Computed values

Si-I, substitutional Cu, charge 0, spin 1/2, about Cs symmetry, nucleus: Si with 4 Si at 2.36 to 2.37 Å, 4.46 Å from the atom with the most spin, mean of 2 alike; HSE06 hybrid DFT (remark: not the lowest state that a search found; not HSE06's ground state; may be spin-contaminated; sensitive to the k-mesh; rough, as it's sensitive to the k-mesh; the isotropic part lacks core polarization); isotropic hyperfine interaction with the ²⁹Si nucleus: -12.2 MHz; axial spin-dipolar term b of the ²⁹Si A-tensor (A∥ = a_iso + 2b): -3.79 MHz